Computed values

crystal	space group	system	functional	remark	result
P2O5-SiO2 glass with an atomic ratio Si:P of 8:1 (model composition Si32P4O74)	-	one NH3 molecule, lowest-energy site in one cell, centered 2.26 Å from the nearest atom of the pristine glass, shortest contact N–Si 2.00 Å	r2SCAN on r2SCAN+rVV10 geometries	not checked against measurements; the glass is a bond-switching model	incorporation energy E_inc (free-gas reference, negative means bound) -0.56 eV
vanadium nitride	P-6m2, No. 187	Ru_{N}	optB86b-vdW on r2SCAN geometries	not checked against measurements	solution energy of Ru relative to bulk Ru and N2 9.73 eV
iridium monosilicide	Pnma, No. 62	V_Ir–N complex, N coordination: 3 Si + 1 Ir, vacancy E_f included, N ref.: NH3 with H2 evolved, Ir ref.: pure element	PBEsol on rescaled r2SCAN geometries	not checked against measurements	solution energy E_sol excluding zero-point energy 2.91 eV; ZPE-corrected solution energy (ZPE from r2SCAN) 2.51 eV
hydrogenated amorphous silicon nitride (a-SiN:H, 20 at.% H, Si44N62H26 supercell)	-	one Xe atom, lowest-energy site in one cell, centered 2.17 Å from the nearest atom of the pristine glass, shortest contact Xe–H 2.53 Å	rev-vdW-DF2 on r2SCAN+rVV10 geometries	not checked against measurements; the glass is a bond-switching model	incorporation energy E_inc (free-gas reference, negative means bound) 1.02 eV
AlN (amorphous)	-	one N2 molecule, lowest-energy site in one cell, centered 2.49 Å from the nearest atom of the pristine glass, shortest contact N–Al 2.07 Å	rev-vdW-DF2 on r2SCAN+rVV10 geometries	not checked against measurements; a learned potential made the glass; for the intact gas, which may also react with the glass; the gas is partly an ion, which semilocal DFT favours	incorporation energy E_inc (free-gas reference, negative means bound) 1.48 eV
a-BN with sp² hybridization	-	one N2 molecule, lowest-energy site in one cell, centered 2.8 Å from the nearest atom of the pristine glass, shortest contact N–B 2.72 Å	r2SCAN on r2SCAN+rVV10 geometries	not checked against measurements; the glass is a bond-switching model; for the intact gas, which may also react with the glass	incorporation energy E_inc (free-gas reference, negative means bound) 0.17 eV
Si28B24N54C8H10 model of amorphous SiBCN with 8 at.% hydrogen	-	one CH4 molecule, lowest-energy site in one cell, centered 3.06 Å from the nearest atom of the pristine glass, shortest contact H–B 2.61 Å	rev-vdW-DF2 on r2SCAN+rVV10 geometries	not checked against measurements; the glass is a bond-switching model; bonds of the glass change; for the intact gas, which may also react with the glass; counted from a lower form of the glass	incorporation energy E_inc (free-gas reference, negative means bound) -0.31 eV
iridium oxide	P42/mnm, No. 136	H_{i}, most stable position, H coordination: 1 O, H source: H2(g)	RPBE on rescaled r2SCAN geometries	not checked against measurements	solution energy E_sol excluding zero-point energy 0.27 eV; ZPE-corrected solution energy (ZPE from r2SCAN) 0.46 eV
tantalum disilicide	P6222, No. 180	Pt_{i}	optB86b-vdW on r2SCAN geometries	not checked against measurements	solution energy of Pt relative to bulk Pt 2.59 eV
amorphous SiOCN with 11% H (modelled as Si40O40N18C10H14)	-	one H2O molecule, at one cell's lowest site, centred 2.18 Å from the nearest atom of the undisturbed glass, closest contact O to H 2.04 Å	PBE0-D3(BJ) on r2SCAN+rVV10 geometries	not checked against measurements; the glass is a bond-switching model; for the intact gas, which may also react with the glass	incorporation energy E_inc (free-gas reference, negative means bound) -0.65 eV
SiO2 in a low-density amorphous state	-	one triplet O2 molecule, most favorable site in one cell, center to nearest glass atom 3.14 Å before insertion, shortest contact after insertion 3.15 Å for O–O	r2SCAN+rVV10	not checked against measurements; the glass is a bond-switching model; the search can miss sites where the gas takes an electron or reacts	incorporation energy E_inc (free-gas reference, negative means bound) -0.25 eV; zero-point correction to the dissolution energy 0.02 eV
an extra Ga atom in amorphous SiOₓ with x = 1.5	-	charge 0, mean over cells' lowest sites	r²SCAN	not checked against measurements; the glass is a bond-switching model; the glass settled further in some cells	solution energy referenced to bulk Ga 1.98 eV; solution energy relative to a free Ga atom -0.86 eV